SevenNet-l3i5 (machine-learned potential) run on MgNaSb(100) slab (space group P4/nmm), 11.5 Å thick film finished: γ_surf = 0.40 J/m2
r2SCAN run on BiYBa(001) slab (space group I4/mmm), 9.1 Å thick film finished: γ_surf = 0.26 J/m2
HISS run on HgCd3Se4(110) slab (space group Pmn21), 11.3 Å thick film (remark: doubtful: it includes the strain energy of another functional's geometry) finished: γ_surf = 0.28 J/m2
r2SCAN run on V2BiYO8(100) slab (space group I-4m2), 10.8 Å thick film finished: γ_surf = 0.51 J/m2
SevenNet-l3i5 (machine-learned potential) run on Hf4C2AsS (space group P-6m2), (11-20) surface, 8.4 Å film finished: γ_surf = 1.71 J/m2
r2SCAN run on NbTa2AsP2(110) slab (space group Amm2), 9.5 Å thick film finished: γ_surf = 2.78 J/m2
LDA run on LaCoPdP2 (space group P4/nmm), (110) surface, 6.2 Å film (remark: doubtful: it includes the strain energy of another functional's geometry) finished: γ_surf = 1.57 J/m2
optPBE-vdW run on Ta3Mo (space group Pmma), (100) surface, 11.5 Å film (remark: doubtful: it includes the strain energy of another functional's geometry) finished: γ_surf = 2.59 J/m2